## C23H11F5O2S2 (P-1), at 2 GPa
HSE06+D3(BJ) results
remark: doubtful: the cell isn't fully relaxed
calculated minimum direct energy gap: 2.295 eV